Calculated properties

ωB97M-V//r2SCAN+rVV10 run on OH-covered amorphous SiO₂ (4.1 nm⁻²), etch step (*O)2SiF2 + HF(g) → (*O)SiF3 + *OH (HF breaking the Si-O back bond), initial first coordination shell of one Si: F at 1.58, 1.58 Å and O at 1.59, 1.61 Å, in-plane cell area 1.45 nm² (remark: not checked against measurements; one patch of a glass that a learned potential made; one site of one small amorphous model; the surface is metastable, as it has a lower form) finished: E_ads of the reactant prior to reaction (more negative = stronger binding) = -0.57 eV
r2SCAN+rVV10 run on a-HfO₂ (6.7 F/nm²), C atom (bonded to H, 2 C and Ru, and to Hf of the surface) of intact adsorbed Ru(EtCp)2, at a coverage of 0.84/nm² (remark: one small patch, and a learned potential made the glass; the surface is metastable, as it has a lower form) finished: bond length d(C-H) = 1.09 Å, r(C-C) = 1.44 Å, bond length d(C-Ru) = 2.15 Å, carbon–hafnium bond distance to the surface = 2.87 Å, height above the topmost non-hydrogen atom of the adsorbate-free surface = -0.9 Å
PBEsol on HSE06 geometries run on beta-Ga₂O₃, molybdenum on the gallium site (Mo_Ga), charge +2, spin 1/2, on the Ga site with 6 O at a mean 2.00 Å, about Cs symmetry, nucleus: Ga with 4 O at 1.81 to 1.89 Å, 3.37 Å from the atom with the most spin, mean of 2 alike (remark: the isotropic part lacks core polarization) finished: A_iso(⁶⁹Ga) = 96.3 MHz, b(⁶⁹Ga) (axial hf term, A∥ = a + 2b) = 4.31 MHz
RPA@PBEsol//r2SCAN+rVV10 run on originally bare (010) face of alpha-MoO₃ after uptake of 10.8 HF molecules per square nanometer, reaction HF(g) → HF(surface, split or whole), A = 1.29 nm² per surface cell (remark: not checked against measurements; a rebuilt layer, which a real surface needn't reach; the slab may be too thin) finished: integral reaction energy at this coverage, averaged from zero coverage = -0.34 eV
DFT (PBEsol) run on GaN(0001) with 0.75 ML OH and 0.25 ML H₂O on the top-layer Ga atoms, band of the Ga-O stretch of OH2 bonded to Ga (mixed with the torsion of OH bonded to Ga; 4 modes per cell), A_cell = 1.0 nm² (remark: not checked against measurements; the slab has an unscreened polarization field; another conformer than in r2SCAN+rVV10) finished: infrared band strength per cell for out-of-plane polarisation = 7.2 km/mol
DFT (PBEsol) run on fully passivated Si(100)-2×1 with one OH on each dimer atom along one side of the row and one H on each along the other, band of the Si-O stretch of OH bonded to Si (one mode per cell) at the reacting site after the step O-H* + O-MoO2Cl* → (O)2MoO2* + HCl (earlier: MoO2Cl2 binds at O-H and loses Cl as HCl), A_cell = 1.2 nm² (remark: the product may have lower forms) finished: mean bond distance of the stretching bonds = 1.682 Å
r2SCAN with semicore states run on amorphous In-Zn oxide (In:Zn = 1:5), Zn atom (bonded to 4 O at 1.93 to 2.00 Å), defect-free, quenched sample 4 (remark: such values missed their lab check; a learned potential made the glass; the sign means little, as η is near 1) finished: ⁶⁷Zn C_Q = -17.0 MHz
DFT (r2SCAN) run on Mo₃Si (Pm3̄n, no. 223), sulfur interstitial defect (Sᵢ), ground-state configuration, 1 Si and 4 Mo around S, matrix Si forced out of lattice positions finished: minimum S-Si distance = 1.98 Å, minimum S-Mo distance = 2.20 Å, distance from S to the nearest ideal Si lattice site (vacant) = 1.21 Å
rev-vdW-DF2//r2SCAN+rVV10 run on LaCl₃(101̄0) facet, reaction La(SCH3)2* + Cl* → La vacancy + LaCl(SCH3)2(g) at a top La atom (originally bonded to 8 Cl), A = 1.96 nm² per surface cell (remark: not checked against measurements) finished: E_des of the etch product = 5.37 eV
harmonic transition-state theory on r2SCAN+rVV10//rev-vdW-DF2 run on H–I bond cleavage (HI* → H* + I*) on the O-covered (14.5 atoms/nm²) Si termination of tetragonal WSi₂(112), lateral cell area: 1.24 nm² (remark: the same calculation in rev-vdW-DF2 missed its lab check on clean surfaces' barriers; the layer has a lower arrangement that the search missed; the barrier may be too high, as the path starts above the reactants' lowest state; the surface itself rearranges; the layer rearranges into a higher form than its reference, and a lower one may exist; may include a further rebuilding of the surface) finished: decadic logarithm of the reactive sticking coefficient at 300 °C in the absence of blocking by the layer = -16.8
HSE06 ΔSCF on r2SCAN geometries run on gallium zinc oxide (amorphous, 1 Ga per 1 Zn), Zn atom (with a share of the trapped electrons; neighbours O at 2.02, 2.06 and 2.09 Å; nearest metal Ga at 2.52 Å; 1.53 Å from the defect) at an O vacancy (charge 0; the missing O was bonded to 2 Ga and 1 Zn; nearest metals Zn at 1.5 Å, Ga at 1.6 Å, Ga at 2.5 Å, Zn at 3.0 Å and Ga at 3.3 Å) (remark: not checked against measurements; a learned potential made the glass) finished: zinc 2p core-level binding energy minus its mean value in the film without defects = 0.24 eV
r2SCAN+rVV10//rev-vdW-DF2 run on Langmuir–Hinshelwood step cyclo[CCH(O)CH₂CH₂CCHCH₂CH₂](a) + O(a) → cyclo[CCH(O)CH₂CH₂CCHCHCH₂](a) + OH(a) over Rh(100) (remark: not checked against measurements) finished: reaction energy with each species adsorbed separately = -0.61 eV
optB86b-vdW on r2SCAN geometries run on TaB2 (P6/mmm), Pd migration by the vacancy mechanism, on Ta's site, paired with a vacancy of Ta (remark: not checked against measurements; activation energies built on it missed their lab check) finished: Em in the (001) plane = 4.95 eV, upper limit on the migration energy for diffusion in all three dimensions = 7.64 eV, highest saddle-point energy for solute jumps, relative to the most stable solute–vacancy pair = 0.52 eV
harmonic transition-state theory on r2SCAN+rVV10//rev-vdW-DF2 run on the reaction HCOOH* → HCO* + OH* on Ru(0001) precovered with 1.3 chd per nm², 1.59 nm² cell, chd: 1,3-cyclohexadiene (remark: the same calculation in rev-vdW-DF2 missed its lab check on clean surfaces' barriers; an adsorbed state may be short-lived; the search may have missed a lower arrangement of the layer) finished: log10 of the reverse rate coefficient in s⁻¹ per surface site at 300 °C, for unit coverages of the reacting species = 4.4
HSE06 ΔSCF on r2SCAN geometries run on a-InGaZnO (In:Ga:Zn = 5:1:3), In atom (neighbours O at 2.04, 2.11, 2.22 and 2.23 Å; H at 1.84 Å; nearest metal In at 3.14 Å; 1.84 Å from the defect) at an O vacancy with one H 2.5 Å away (charge -1; as H on metal; the missing O was bonded to 2 In, 1 Ga and 1 Zn; the metals nearest to the vacant site are In at 1.8 Å, In at 1.9 Å, In at 2.7 Å, In at 3.3 Å and Ga at 3.6 Å) (remark: not checked against measurements; a learned potential made the glass; it may ionize in a larger cell; metals trap two of the electrons, and in HSE06 such forms are almost never as stable as charge +1; without the cell's charged background, about 0.2 eV higher per unit of positive charge) finished: indium 3d core-level binding energy minus its mean value in the film without defects = -0.05 eV
DFT (r2SCAN) run on W on Ga's site with added H near the interface of amorphous SiO2 on amorphous InGaZnO4 (model 2), 6.8 Å into the amorphous InGaZnO4 from interface 1 (remark: one site in one model; includes a wider rearrangement of the stack; an unsure charge correction; not checked against measurements) finished: defect passivation energy, H₂ molecule reference, mid-gap Fermi level of amorphous InGaZnO₄ (negative = energy released) = -1.36 eV
DD-RSH-CAM run on Ge₄Se₃S (P1̄, no. 2), tantalum on the germanium site (Ta_Ge), at the 2i position of the ordered alloy, a site surrounded by 1 S and 2 Se atoms at 2.53 Å on average finished: nearest-neighbour Ta–S distance, charge state 0 = 2.49 Å, Ta dopant offset from the lattice site at q = 0 = 0.76 Å, nearest-neighbour Ta–S distance, charge state -1 = 2.48 Å, Ta dopant offset from the lattice site at q = -1 = 0.77 Å, nearest-neighbour Ta–S distance, charge state -2 = 2.47 Å, Ta dopant offset from the lattice site at q = -2 = 0.80 Å
DFT (PBEsol) run on 5-atom Re cluster on the bare RuAl(110) surface, most favorable stacked or standing-up configuration finished: shortest intracluster Re–Re distance = 2.42 Å, shortest interatomic distance to Ru in the surface = 2.40 Å, Q_Bader of the cluster = -0.96 e, net Hirshfeld spin moment of the cluster = 0.0 μ_B, cluster/support interaction energy with the isolated cluster kept at its adsorbed geometry (positive for attraction) = 16.12 eV
DFT (r2SCAN) run on N,F-codoped polar orthorhombic HfO₂ (Pca2_1) with N on 3.12% and F on 3.12% of the anion sites, mechanically free, Hf₃₂O₆₀N₂F₂ cell, homogeneous polarization reversal along the pathway through the tetragonal polymorph (remark: the same calculation in r2SCAN+rVV10 missed its lab check; the tetragonal structure is distorted; real films switch at far lower fields) finished: intrinsic Ec from the steepest slope of the path (forward) = 18.9 MV/cm, intrinsic Ec from the steepest slope of the path (backward) = 19.0 MV/cm
r2SCAN with a full core hole run on amorphous In-Zn oxide (In:Zn = 2:1), O atom (neighbours In at 2.03 Å (which has 5 O), In at 2.15 Å (6 O), In at 2.18 Å (6 O)), defect-free, quenched sample 5, 1 eV broadening, energy scale calibrated to ZnO's measured peak (remark: not checked against measurements; a learned potential made the glass) finished: O K-edge XAS peak cross-section (1st of 4 peaks) = 0.96 Mb, oxygen K-edge photoabsorption cross section at peak 2 of 4 = 0.71 Mb, oxygen K-edge X-ray absorption cross section at peak 3 of 4 = 0.61 Mb, cross section at the 4th of 4 maxima in the O K-edge XANES = 0.50 Mb
hybrid DFT (HSE06) run on rutile SnO₂ (P4₂/mnm, no. 136), cobalt on the tin site (Co_Sn), ground-state configuration in each charge state (remark: the supercell may bias an open shell's anisotropy; not checked against measurements) finished: sensitivity of the defect formation energy to biaxial tensile strain in the (001) plane, charge state -1, electron chemical potential at the VBM = 52 meV/%, strain derivative of the defect formation energy under uniaxial tension along [100], charge state -1, Fermi level at the VBM = 11 meV/%
rev-vdW-DF2 run on surface reaction CHCHCHCHCHCH(ads) + O(ads) → CHCHCHCHCCH(ads) + OH(ads) on W(110) (remark: this method missed its lab check) finished: activation barrier with respect to the separately adsorbed reactants = 1.59 eV
TASK run on N_O defect near the interface between amorphous Al₂O₃ and the amorphous InGaZnO₄ beneath it, at a depth of 2.5 Å in amorphous InGaZnO₄ from interface 1 (remark: one site in one model; includes a wider rearrangement of the stack; the same calculation in HSE06 missed its lab check) finished: (+5/-1) charge transition level above the VBM of amorphous InGaZnO₄ = 1.13 eV
optB88-vdW//rev-vdW-DF2 run on reaction SiN(CH3)2* + H* → HN(CH3)2* + Si* on Si/Ti-terminated Ti5Si3(0001) (remark: not checked against measurements; the program warned about an electronic state) finished: reaction energy with each species adsorbed separately = 1.30 eV
PBEsol on HSE06 geometries run on zinc-blende SiGe, nickel on the silicon site (Ni_Si), an ordered alloy, charge -1, spin 1/2, about Cs symmetry, nucleus: Si with 4 Ge at 2.39 to 2.41 Å, 3.94 Å from the atom with the most spin, mean of 2 alike (remark: not the lowest state that a search found; not HSE06's ground state) finished: spin-up minus spin-down electron count in the atom's Voronoi cell = 0.039 electrons
LAK ΔSCF on r2SCAN geometries run on indium gallium oxide (amorphous, 2 In per 1 Ga), O atom (of a hydroxyl; neighbours In at 2.09 Å (which has 4 O), In at 2.35 Å (7 O), In at 2.53 Å (6 O); H at 0.974 Å; 0.97 Å from the defect) at interstitial H (charge -1; as a hydroxyl; nearest metals Ga at 2.3 Å, In at 2.4 Å, In at 2.5 Å, In at 2.7 Å and In at 2.8 Å) (remark: a learned potential made the glass; it may ionize in a larger cell; metals trap two of the electrons, and in HSE06 such forms are almost never as stable as charge +1; without the cell's charged background, about 0.2 eV higher per unit of positive charge) finished: oxygen 1s core-level binding energy minus its mean value in the film without defects = 0.95 eV
optB88-vdW//rev-vdW-DF2 run on reaction Ir(CH2CHCHCH2)(Cp)* → Ir(CH2CHCCH2)(Cp)* + H* on Ir(111) precovered with 1.9 (Cp) per nm², lateral cell area: 1.61 nm² (remark: the same calculation in rev-vdW-DF2 missed its lab check on clean surfaces' barriers; the layer has a lower arrangement that the search missed; it binds differently on the clean surface) finished: transition-state destabilisation relative to the clean surface, both energies referenced to the gas (positive = less stable) = 0.07 eV
r2SCAN+rVV10 run on SrTiO₃ with an amorphous structure, reaction Sr-O + HCl → Sr-Cl + H-O of one molecule with one Sr-O bond, one 2.5-Å bond chosen as typical, the Sr under attack bonded to 8 O, the departing O to 1 Ti and 3 Sr at 94°, 106° and 114° to that bond, in the reacted structure (remark: a learned potential made the glass; other bonds change too; the molecule falls apart with no barrier; the attacked bond doesn't fully break) finished: Bader charge on the attacked Sr atom = 1.59 e, Bader charge q(O) of the leaving atom = -1.32 e, Bader charge of the chlorine from the molecule = -0.78 e, q_Bader(transferred H) = 0.60 e
DD-PBE0 on HSE06 geometries run on m-ZrO₂, strontium–niobium defect pair (Sr_Zr–Nb_Zr), charge -2, spin 1/2, about C1 symmetry, nucleus: O with 1 Zr at 1.99 Å, 1 Nb at 2.01 Å and 1 Sr at 2.44 Å, 2.01 Å from the atom with the most spin (remark: the sign means little, as η is near 1) finished: ¹⁷O quadrupolar coupling constant CQ = 1.86 MHz
CCSD(T)//ωB97X-D3(BJ) run on the gas-phase ion-pair formation e⁻ + MoCp(OMe) → Mo(OMe)⁺ + Cp⁻ + e⁻ (remark: not checked against measurements) finished: thermodynamic threshold energy at 0 K = 9.67 eV
r2SCAN with HSE06 band edges run on rutile MgF2 (P42/mnm), interstitial Ni, with the pure elements as reservoirs (remark: a lower state may be missing; an unsure finite-size correction; not checked against measurements) finished: defect formation energy with EF halfway between the VBM and CBM = 3.08 eV, equilibrium charge state for a mid-gap Fermi level = 2 e
r2SCAN-D4/SMD//B3LYP-D4 with 12 explicit outer waters run on aqueous deprotonation step [As(C₄H₃O₆)(OH)₃]⁻ → [As(C₄H₂O₆)(OH)₃]²⁻ + H⁺, ligand, in any protonation state: L-tartrate (remark: the same calculation in ωB97M-V/SMD missed its lab check; the method's mean absolute error on like measurements is 2.6 log units) finished: ionisation constant pKa at 25 °C = 2.0